HfZr2SiO8 (#65); optB88-vdW; mean electron effective mass 0.80 electron masses
MoWSe4 (#12), ε_[010] = -1.5%, uniaxial; GFN1-xTB (tight binding) (remark: doubtful); mean electron effective mass 0.76 electron masses
cubic strontium zirconate (#221); PBE; mean electron effective mass 0.51 electron masses
SbBN2 (P-3m1); r²SCAN+rVV10; mean electron effective mass 0.53 electron masses
lithium scandium tetrafluoride (#166), under +1.5% shear between [0001] and [1-100]; PBE (remark: doubtful); mean electron effective mass 8.26 electron masses
Ge3Si3N8 (Cc); r²SCAN+D3(BJ); mean electron effective mass 0.39 electron masses
Al2GaP3 (#156); PBE; mean electron effective mass 0.41 electron masses
Pb2ZrTiO6 (P4/mmm), at 6 GPa; LDA (remark: doubtful); mean electron effective mass 0.67 electron masses